Simulation summary

Q: What does rev-vdW-DF2 give for the band of the umbrella of CH3 bonded to O (mixed with the scissor of CH2 bonded to two C; 3 modes per cell) at the reacting site after the step O-H* + Si(nPr)(OMe)3 → O-Si(nPr)(OMe)2* + MeOH on amorphous SiO₂ surface model (OH coverage = 4.1 nm⁻²) (lateral cell size 1.5 nm²) (remark: not checked against measurements; one small patch, and a learned potential made the glass; the product may have lower forms)?
A: The out-of-plane IR intensity per cell is 3.6 km/mol.

Q: What does rev-vdW-DF2 give for the band of the rock of CH3 bonded to Si (mixed with the wag of SiH2 bonded to C and Ge; 2 modes per cell) at the reacting site after the step SiH3CH3(g) → SiH2CH3* + H* (at the two atoms of one dimer (bare Si and bare Ge)) on silicon (001) (clean, 2x1 reconstruction) (lateral cell size 2.4 nm²) (remark: not checked against measurements; the product may have lower forms)?
A: The out-of-plane IR intensity per cell is 99 km/mol.

Task: estimate the DFT-PBEsol result for the band of the wag of CH2 bonded to C and S (mixed with the rock of CH3 bonded to C; one mode per cell) at the reacting site after the step EtSH → SEt* + H* (EtSH dissociates at a bond to H) on bare Mo(110) (1.1 nm² cell) (remark: not checked against measurements; the product may have lower forms).
Answer: out-of-plane IR intensity per cell 5.8 km/mol

Task: estimate the DFT-PBEsol result for the band of the antisymmetric N-H stretch of hydrogen-bonded NH2 bonded to Si (the higher in wavenumber of 2 such; one mode per cell) at the reacting site after the step N-MoF5* + N2H4 → N-MoF4(NHNH2)* + HF (earlier: MoF6 binds at N-H and loses F as HF; one surface proton had also moved) on (0001) surface of β-Si₃N₄ bearing 6.0 NH₂ and 6.0 NH per square nanometer (lateral cell size 1.5 nm²) (remark: not checked against measurements; the product may have lower forms).
Answer: out-of-plane IR intensity per cell 7.8 km/mol

Q: What does DFT-PBEsol give for the band of the antisymmetric deformation of GeH3 bonded to Ge (2 modes per cell) at the reacting site after the step GeH4(g) → GeH3* + H* (at two bonded surface atoms (bare Ge and bare Ge)) on Ge(110) with adsorbed H covering the rest of the surface (lateral cell size 1.4 nm²) (remark: not checked against measurements; the product may have lower forms)?
A: The out-of-plane IR intensity per cell is 3.4 km/mol.

Task: estimate the DFT-PBEsol result for the band of the O-H stretch of hydrogen-bonded OH bonded to two Al (the 2nd highest in wavenumber of 3 such; one mode per cell) at the reacting site after the step O-H* + SiMe3Cl → O-SiMe3* + HCl on hydroxylated α-Al2O3(0001), with 15.3 bridging OH per nm² (1.4 nm² cell) (remark: not checked against measurements; the product may have lower forms).
Answer: out-of-plane IR intensity per cell 0.0 km/mol

Task: estimate the rev-vdW-DF2 result for the band of the antisymmetric C-H stretch of CH3 bonded to O (6 modes per cell) at the reacting site after the step O-H* + Hf(OMe)4 → O-Hf(OMe)3* + MeOH on hydroxylated monoclinic HfO₂(1̄11) slab carrying 2.3 bridging and 2.3 terminal OH groups per square nanometer (lateral cell size 1.3 nm²) (remark: not checked against measurements; the product may have lower forms).
Answer: out-of-plane IR intensity per cell 17 km/mol

Q: What does rev-vdW-DF2 give for the band of the Ru-S stretch of S bonded to C and three Ru (mixed with the skeletal bend at Ru bonded to 9 Ru and S; skeletal bend at S bonded to C and three Ru; the higher in wavenumber of 2 such; one mode per cell) at the reacting site after the step EtSH → SEt* + H* (EtSH dissociates at a bond to H) on pristine Ru(0001) (lateral cell size 1.0 nm²) (remark: not checked against measurements; the product may have lower forms)?
A: The out-of-plane IR intensity per cell is 0.0 km/mol.

Task: estimate the rev-vdW-DF2 result for the band of the O-H stretch of hydrogen-bonded OH bonded to In and Zn (one mode per cell) on amorphous InGaZnO4 with 6.9 OH per nm² (1.2 nm² cell) (remark: not checked against measurements; one small patch, and a learned potential made the glass).
Answer: out-of-plane IR intensity per cell 9.1 km/mol

Task: estimate the rev-vdW-DF2 result for the band of the antisymmetric deformation of CH3 bonded to N (the higher in wavenumber of 2 such; 2 modes per cell) at the reacting site after the step SiMe3(NMe2) → SiMe3* + NMe2* on bare AlN(10-10) (0.9 nm² cell) (remark: not checked against measurements; the product may have lower forms).
Answer: out-of-plane IR intensity per cell 2.9 km/mol

Q: What does DFT-PBEsol give for the band of the bend of OH bonded to two Zr (the 3rd highest in wavenumber of 4 such; one mode per cell) at the reacting site after the step O-H* + MoO2Cl2 → O-MoO2Cl* + HCl on hydroxylated monoclinic ZrO2(-111), with 4.5 bridging OH per nm² (1.3 nm² cell) (remark: not checked against measurements; the product may have lower forms; rough, from few k-points)?
A: The IR intensity per cell summed over both in-plane directions is 260 km/mol.